Calculated properties

1. Y2O2(CN2) (P63/mmc, hexagonal), hole carriers: HSE06 + SOC Seebeck coefficient at 600 K and a carrier concentration of 1e+18 cm⁻³ 792 μV/K, Seebeck coefficient at 600 K and a carrier concentration of 1e+19 cm⁻³ 594 μV/K, Seebeck coefficient at 600 K and a carrier concentration of 1e+20 cm⁻³ 395 μV/K, Seebeck coefficient at 600 K and a carrier concentration of 1e+21 cm⁻³ 199 μV/K
2. 33R-SiC, hole carriers: r²SCAN + SOC Seebeck coefficient at 600 K and a carrier concentration of 1e+18 cm⁻³ 694 μV/K, Seebeck coefficient at 600 K and a carrier concentration of 1e+19 cm⁻³ 496 μV/K, Seebeck coefficient at 600 K and a carrier concentration of 1e+20 cm⁻³ 300 μV/K
3. sulphotsumoite (Bi3Te2S), mobile electrons: HSE06 + SOC Seebeck coefficient at 600 K and a carrier concentration of 1e+18 cm⁻³ 22 μV/K, Seebeck coefficient at 600 K and a carrier concentration of 1e+19 cm⁻³ 16 μV/K, Seebeck coefficient at 600 K and a carrier concentration of 1e+21 cm⁻³ -52 μV/K
4. hexagonal elpasolite Cs2NaAlF6, hole carriers: HSE06 + SOC (remark: The holes are so heavy that they may hop rather than move in bands, which the calculation assumes) Seebeck coefficient at 600 K and a carrier concentration of 1e+18 cm⁻³ 875 μV/K, Seebeck coefficient at 600 K and a carrier concentration of 1e+19 cm⁻³ 676 μV/K, Seebeck coefficient at 600 K and a carrier concentration of 1e+20 cm⁻³ 478 μV/K, Seebeck coefficient at 600 K and a carrier concentration of 1e+21 cm⁻³ 283 μV/K
5. Cu3VSe4 (P-43m), electrons: HSE06 + SOC Seebeck coefficient at 600 K and a carrier concentration of 1e+18 cm⁻³ -781 μV/K, Seebeck coefficient at 600 K and a carrier concentration of 1e+19 cm⁻³ -583 μV/K, Seebeck coefficient at 600 K and a carrier concentration of 1e+20 cm⁻³ -386 μV/K, Seebeck coefficient at 600 K and a carrier concentration of 1e+21 cm⁻³ -198 μV/K
6. TaSe3 (P21/m, monoclinic), hole carriers: HSE06 + SOC Seebeck coefficient at 600 K and a carrier concentration of 1e+18 cm⁻³ 19 μV/K
7. ordered Mg0.2Zn0.8Te (P3m1, trigonal), mobile electrons: HSE06 + SOC Seebeck coefficient at 600 K and a carrier concentration of 1e+18 cm⁻³ -354 μV/K, Seebeck coefficient at 600 K and a carrier concentration of 1e+19 cm⁻³ -182 μV/K, Seebeck coefficient at 600 K and a carrier concentration of 1e+20 cm⁻³ -99 μV/K
8. Ba(OH)Cl (Pnma), electrons: HSE06 + SOC Seebeck coefficient at 600 K and a carrier concentration of 1e+18 cm⁻³ -516 μV/K, Seebeck coefficient at 600 K and a carrier concentration of 1e+19 cm⁻³ -321 μV/K, Seebeck coefficient at 600 K and a carrier concentration of 1e+20 cm⁻³ -148 μV/K, Seebeck coefficient at 600 K and a carrier concentration of 1e+21 cm⁻³ -70 μV/K
9. Sr5Nb4O15 (P-3c1, trigonal), hole carriers: r²SCAN + SOC (remark: The holes are so heavy that they may hop rather than move in bands, which the calculation assumes) Seebeck coefficient at 600 K and a carrier concentration of 1e+18 cm⁻³ 820 μV/K, Seebeck coefficient at 600 K and a carrier concentration of 1e+19 cm⁻³ 622 μV/K, Seebeck coefficient at 600 K and a carrier concentration of 1e+20 cm⁻³ 423 μV/K, Seebeck coefficient at 600 K and a carrier concentration of 1e+21 cm⁻³ 224 μV/K
10. Bi3InTe6 (R3m, rhombohedral), mobile electrons: r²SCAN + SOC (remark: The undoped crystal's own electrons and holes change the coefficient by 10 μV/K or more up to 10¹⁹ per cm³ at 300 K, up to 10¹⁹ at 600 K and up to 10²⁰ at 900 K, and the second set's often at heavier doping and lower temperature too. Those values hang on the gap, and on giving electrons and holes the same relaxation time. r2SCAN usually makes a gap too narrow. HSE06 gives these bands a gap of 0.03 eV) Seebeck coefficient at 600 K and a carrier concentration of 1e+21 cm⁻³ -58 μV/K
11. Ba3(BO3)As (P63/mmc, hexagonal), mobile electrons: r²SCAN + SOC Seebeck coefficient at 600 K and a carrier concentration of 1e+21 cm⁻³ -132 μV/K
12. Ba3ScTe5 (P63/mcm, hexagonal), hole carriers: r²SCAN + SOC (remark: The undoped crystal's own electrons and holes change the coefficient by 10 μV/K or more up to 10²⁰ per cm³ at 300 K, up to 10²¹ at 600 K and up to 10²¹ at 900 K, and the second set's often at heavier doping and lower temperature too. Those values, of which some even have their sign reversed, hang on the overlap, and on giving electrons and holes the same relaxation time. r2SCAN can close a real gap. HSE06 gives these bands no gap) Seebeck coefficient at 600 K and a carrier concentration of 1e+18 cm⁻³ -1 μV/K, Seebeck coefficient at 600 K and a carrier concentration of 1e+19 cm⁻³ -1 μV/K, Seebeck coefficient at 600 K and a carrier concentration of 1e+21 cm⁻³ -1 μV/K
13. Rb2TiF6 (P63mc, hexagonal), hole carriers: HSE06 + SOC (remark: The holes are so heavy that they may hop rather than move in bands, which the calculation assumes) Seebeck coefficient at 600 K and a carrier concentration of 1e+18 cm⁻³ 916 μV/K, Seebeck coefficient at 600 K and a carrier concentration of 1e+19 cm⁻³ 718 μV/K, Seebeck coefficient at 600 K and a carrier concentration of 1e+20 cm⁻³ 519 μV/K, Seebeck coefficient at 600 K and a carrier concentration of 1e+21 cm⁻³ 321 μV/K
14. LiLaP4O12 (C2/c), electrons: HSE06 + SOC Seebeck coefficient at 600 K and a carrier concentration of 1e+18 cm⁻³ -505 μV/K, Seebeck coefficient at 600 K and a carrier concentration of 1e+19 cm⁻³ -309 μV/K, Seebeck coefficient at 600 K and a carrier concentration of 1e+20 cm⁻³ -131 μV/K, Seebeck coefficient at 600 K and a carrier concentration of 1e+21 cm⁻³ -21 μV/K
15. Ag2CuSbS4 (I-42m, tetragonal), hole carriers: HSE06 + SOC Seebeck coefficient at 600 K and a carrier concentration of 1e+18 cm⁻³ 632 μV/K, Seebeck coefficient at 600 K and a carrier concentration of 1e+19 cm⁻³ 441 μV/K, Seebeck coefficient at 600 K and a carrier concentration of 1e+20 cm⁻³ 251 μV/K, Seebeck coefficient at 600 K and a carrier concentration of 1e+21 cm⁻³ 111 μV/K
16. BaMg2Sn2 (P4/nmm, tetragonal), hole carriers: HSE06 + SOC Seebeck coefficient at 600 K and a carrier concentration of 1e+18 cm⁻³ 3 μV/K, Seebeck coefficient at 600 K and a carrier concentration of 1e+19 cm⁻³ 3 μV/K
17. ordered BaTe0.5Se1.5 (Immm, orthorhombic), hole carriers: HSE06 + SOC Seebeck coefficient at 600 K and a carrier concentration of 1e+19 cm⁻³ -3 μV/K
18. BaAl2O(BO3)2 (R32, rhombohedral), hole carriers: HSE06 + SOC (remark: The holes are so heavy that they may hop rather than move in bands, which the calculation assumes) Seebeck coefficient at 600 K and a carrier concentration of 1e+18 cm⁻³ 836 μV/K, Seebeck coefficient at 600 K and a carrier concentration of 1e+19 cm⁻³ 637 μV/K, Seebeck coefficient at 600 K and a carrier concentration of 1e+20 cm⁻³ 438 μV/K, Seebeck coefficient at 600 K and a carrier concentration of 1e+21 cm⁻³ 238 μV/K
19. CaAuP (P63/mmc, hexagonal), mobile electrons: HSE06 + SOC Seebeck coefficient at 600 K and a carrier concentration of 1e+18 cm⁻³ -79 μV/K, Seebeck coefficient at 600 K and a carrier concentration of 1e+19 cm⁻³ -100 μV/K, Seebeck coefficient at 600 K and a carrier concentration of 1e+20 cm⁻³ -157 μV/K, Seebeck coefficient at 600 K and a carrier concentration of 1e+21 cm⁻³ -102 μV/K
20. AuAlSe2 (P42/m, tetragonal), mobile electrons: HSE06 + SOC Seebeck coefficient at 600 K and a carrier concentration of 1e+18 cm⁻³ -658 μV/K, Seebeck coefficient at 600 K and a carrier concentration of 1e+19 cm⁻³ -460 μV/K, Seebeck coefficient at 600 K and a carrier concentration of 1e+20 cm⁻³ -268 μV/K, Seebeck coefficient at 600 K and a carrier concentration of 1e+21 cm⁻³ -108 μV/K
21. Ir4Si5 (P21/m, monoclinic), mobile electrons: r²SCAN + SOC (remark: The undoped crystal's own electrons and holes change the coefficient by 10 μV/K or more up to 10²¹ per cm³ at 300 K, up to 10²¹ at 600 K and up to 10²¹ at 900 K, and the second set's often at heavier doping and lower temperature too. Those values hang on the overlap, and on giving electrons and holes the same relaxation time. HSE06 gives these bands no gap) Seebeck coefficient at 600 K and a carrier concentration of 1e+18 cm⁻³ -2 μV/K, Seebeck coefficient at 600 K and a carrier concentration of 1e+19 cm⁻³ -2 μV/K, Seebeck coefficient at 600 K and a carrier concentration of 1e+20 cm⁻³ -2 μV/K
22. CdO (R3m, rhombohedral), hole carriers: HSE06 + SOC Seebeck coefficient at 600 K and a carrier concentration of 1e+18 cm⁻³ 728 μV/K, Seebeck coefficient at 600 K and a carrier concentration of 1e+19 cm⁻³ 530 μV/K, Seebeck coefficient at 600 K and a carrier concentration of 1e+20 cm⁻³ 334 μV/K, Seebeck coefficient at 600 K and a carrier concentration of 1e+21 cm⁻³ 158 μV/K
23. Ta2NiS5 (Cmcm, orthorhombic), hole carriers: r²SCAN + SOC (remark: The undoped crystal's own electrons and holes change the coefficient by 10 μV/K or more up to 10²⁰ per cm³ at 300 K, up to 10²⁰ at 600 K and up to 10²¹ at 900 K, and the second set's often at heavier doping and lower temperature too. Those values, of which some even have their sign reversed, hang on the gap, and on giving electrons and holes the same relaxation time. r2SCAN usually makes a gap too narrow. HSE06 gives these bands a gap of 0.46 eV) Seebeck coefficient at 600 K and a carrier concentration of 1e+21 cm⁻³ 28 μV/K
24. Ba2SnS3F2 (Pnma), holes: r²SCAN + SOC Seebeck coefficient at 600 K and a carrier concentration of 1e+18 cm⁻³ 715 μV/K, Seebeck coefficient at 600 K and a carrier concentration of 1e+19 cm⁻³ 517 μV/K, Seebeck coefficient at 600 K and a carrier concentration of 1e+20 cm⁻³ 322 μV/K, Seebeck coefficient at 600 K and a carrier concentration of 1e+21 cm⁻³ 144 μV/K